Computed values

Compound & Method & Shortest bond from adsorbate Si to surface Ni [Å] & Shortest bond from adsorbate H to surface Ni [Å] & Longest Si-H bond length within the adsorbate [Å] & Si-Si bond length within the adsorbate [Å] \\
\hline
adsorbed Si$_2$H$_6$ on Ni–Si-terminated NiSi(010) (lattice constants ordered b < a < c) & rev-vdW-DF2 & 2.31 & 1.60 & 1.72 & 2.36 \\